Simulation summary

| formula | symmetry | case | method | remark | result |
|---|---|---|---|---|---|
| m-phase ZrO₂(010) film between TiN(001) contacts with 5.5 added oxygen atoms per square nanometer | - | Zr atom (bonded to 6 O at 2.02 to 2.27 Å and 1 Cl at 2.57 Å; bonded to the added Cl; 3.5 Å into the monoclinic ZrO2(010) from the electrode's outer plane) at interstitial Cl (2.3 Å into the monoclinic ZrO2(010) from the electrode's outer plane) in a stack | r2SCAN meta-GGA | one small model of the interface | ground-state net Bader charge on the zirconium atom 2.64 e; number of electrons gained by the core-ionized atom in bands within ~1 eV of E_F 0.44 |
| clean (001) face of ZrO₂ in the monoclinic phase | - | surface Zr atom (bonded to 6 O; 0.9 Å below the adsorbate-free surface's top heavy atom) beside reacted EtOH (split into C2H5O (on Zr) and H (on O)), θ = 0.93 nm⁻² | r2SCAN on r2SCAN+rVV10 geometries | the surface is metastable, as it has a lower form; other products may be lower | net Bader charge of the zirconium atom in the ground state 2.66 e; Q_Bader of Zr (final state, incl. core-hole charge) 2.70 e |
| HZO (HfZrO₄) | No. 7 | nearest-neighbor Y(Hf)–La(Zr) pair, defect with net charge 0 in the polar orthorhombic polymorph, (001) planes occupied alternately by hafnium and zirconium | r2SCAN meta-GGA | - | net Bader charge of one zirconium atom located 3.0 Å from the centre of the defect 2.65 e; mean net Bader charge of 2 oxygen atoms located 3.2 Å from the center of the defect (algebraically lower of 2 site types there) -1.35 e; O QTAIM charge (single atom, 3.2 Å from the defect centre, higher-valued of 2 site types there) -0.74 e; net Bader charge of one oxygen atom located 3.5 Å from the centre of the defect -1.33 e; net Bader charge of one oxygen atom located 3.9 Å from the centre of the defect -1.34 e; average Bader charge of 2 O atoms 4.0 Å from the defect center -1.35 e |
| beta-gallium(III) oxide | - | nearest-neighbor Zr(Ga)–N(O) pair, charge 0, on the O site with 4 Ga at 1.87 to 2.07 Å and the Ga site with 6 O at 1.94 to 2.07 Å, atom: Zr with 5 O at 2.02 to 2.23 Å and 1 N at 2.11 Å, part of the defect | r2SCAN meta-GGA | - | net Bader charge on Zr in the ground state 2.63 e |
| hydroxylated hexagonal La2O3(0001), with 10.0 OH per nm² | - | Zr atom (in C9H24N3Zr; bonded to 3 N, and to 2 O of the surface) of the adsorbed product of the step O-H* + Zr(NEtMe)4 → O-Zr(NEtMe)3* + HNEtMe, coverage 0.83 per nm² | r2SCAN on r2SCAN+rVV10 geometries | one of several forms of this termination; the surface is metastable, as it has a lower form; the product may have lower forms | net Bader charge of the zirconium atom in the ground state 2.46 e |
| bare Ge(100) slab with p(2×2) dimer buckling | - | Zr atom (in C9H17N2Zr; bonded to 2 N and 5 C, and to Ge of the surface) of the adsorbed product of the step ZrCp(NMe2)3 → Zr(C5H5)(NMe2)2* + NMe2*, θ = 0.78 nm⁻² | r2SCAN on r2SCAN+rVV10 geometries | the product may have lower forms; less sure, as electrons probably drifted into a level that the hole pulls down | Q_Bader of Zr (final state, incl. core-hole charge) 1.75 e; gain in QTAIM electron population of the adsorbate due to the core hole (exaggerates the charge transfer) 0.65 |
| OsAl | Pm-3m | Zr on Al's site | r2SCAN meta-GGA | - | Bader charge on Zr 1.67 e; Zr site moment, m(Zr) 0 Bohr magnetons; V_rel 9.0 Å³; d_min(Zr-Os) 2.69 angstrom; d_min(Zr-Al) 3.00 angstrom |
| orthorhombic Hf₀.₅Zr₀.₅O₂ slab between the (111) surfaces of two TiN electrodes, with a further 5.6 O atoms per square nanometre | - | Zr atom (bonded to 7 O at 2.06 to 2.71 Å and 1 N at 2.07 Å; bonded to the added N; 5.3 Å into the orthorhombic Hf0.5Zr0.5O2 from the electrode's outer plane that the polarization points towards) at N on O's site (4.0 Å into the orthorhombic Hf0.5Zr0.5O2 from the electrode's outer plane that the polarization points towards) in a stack | r2SCAN meta-GGA | one small model of the interface; the oxide has a head-to-head domain wall | ground-state net Bader charge on the zirconium atom 2.50 e |